compound; functional; remark; standard deviation of the per-H reaction energy for H uptake by the vacancy from H2 gas across sites, charge state +2 when empty, +1 when filled, E_F at the conduction band minimum [eV]
single H substituting for one O in amorphous In–W oxide of composition In:W = 14:1; HISS; "a learned potential made the glass; not checked against measurements; only 6 of 12 sites gave a value"; 0.24